With PET-MAD-S 1.6 (machine-learned potential), we obtain for O3-NaCoO2 (R-3m) (-3% uniaxial strain along [0001]) an energy relative to the unstrained cell of 5.742 meV/atom and a uniaxial stress, positive in tension of -6.723 GPa.